CsRbSnI6 (space group P42/mmc, No. 131)
functional: HSE
remark: doubtful: it includes the strain energy of another functional's geometry
energy relative to the F-43m order: -0.561 meV/atom

KNaMnH6 (space group P42/mmc, No. 131)
functional: AM05
remark: doubtful: it includes the strain energy of another functional's geometry
energy relative to the F-43m order: 1.166 meV/atom

CsRbHgTe (space group P4/nmm, No. 129)
functional: PET-OMAD-S (machine-learned potential)
energy relative to the F-43m order: -9.269 meV/atom

CdScPdNi (space group P4/nmm, No. 129)
functional: PET-OMat-S (machine-learned potential)
energy relative to the F-43m order: 14.06 meV/atom